We ran the learned potential PET-MAD, at its own relaxed structure and not DFT's on SrTe$_2$ in Immm and found that its MLIP-relaxed volume is 36.64 A^3/atom, its formation energy from a machine learning potential at its own optimized geometries is -1.121 eV atom⁻¹ and its energy relative to competing phases from a machine-learning potential at its own optimized geometries is 264 meV atom⁻¹.

We ran the learned potential PET-MAD, at its own relaxed structure and not DFT's on Hf$_2$ON$_2$ in Pnma and found that its MLIP-relaxed volume is 10.85 A^3/atom, its formation energy from a machine learning potential at its own optimized geometries is -2.369 eV atom⁻¹ and its energy relative to competing phases from a machine-learning potential at its own optimized geometries is 99 meV atom⁻¹.

We ran the learned potential PET-MAD, at its own relaxed structure and not DFT's on MgAlZrN$_3$ in Cmcm and found that its MLIP-relaxed volume is 12.97 A^3/atom, its formation energy from a machine learning potential at its own optimized geometries is -1.131 eV atom⁻¹ and its energy relative to competing phases from a machine-learning potential at its own optimized geometries is 500 meV atom⁻¹.

When NbAl in P4/nmm is calculated with the learned potential PET-MAD, at its own relaxed structure and not DFT's, the MLIP-relaxed volume is 17.39 A^3/atom, the formation energy from a machine learning potential at its own optimized geometries is -0.211 eV atom⁻¹ and the energy relative to competing phases from a machine-learning potential at its own optimized geometries is 183 meV atom⁻¹.

We ran the learned potential PET-OMATPES, at its own relaxed structure and not DFT's on Hf$_2$Ni$_5$N in P2$_1$/m and found that its MLIP-relaxed volume is 11.96 A^3/atom, its formation energy from a machine learning potential at its own optimized geometries is -0.655 eV atom⁻¹ and its energy relative to competing phases from a machine-learning potential at its own optimized geometries is 99 meV atom⁻¹.

When AuGeN in P2$_1$/m is calculated with the learned potential PET-MAD, at its own relaxed structure and not DFT's, the MLIP-relaxed volume is 14.96 A^3/atom, the formation energy from a machine learning potential at its own optimized geometries is -0.002 eV atom⁻¹ and the energy relative to competing phases from a machine-learning potential at its own optimized geometries is 89 meV atom⁻¹.

When ScAlSe3 in Pnma is calculated with the learned potential PET-MAD, at its own relaxed structure and not DFT's, the MLIP-relaxed volume is 26.47 A^3/atom, the formation energy from a machine learning potential at its own optimized geometries is -1.507 eV atom⁻¹ and the energy relative to competing phases from a machine-learning potential at its own optimized geometries is -9 meV atom⁻¹.

When NaAgO$_2$ in Pnnm is calculated with the learned potential PET-MAD, at its own relaxed structure and not DFT's, the MLIP-relaxed volume is 12.68 A^3/atom, the formation energy from a machine learning potential at its own optimized geometries is -0.772 eV atom⁻¹ and the energy relative to competing phases from a machine-learning potential at its own optimized geometries is 62 meV atom⁻¹.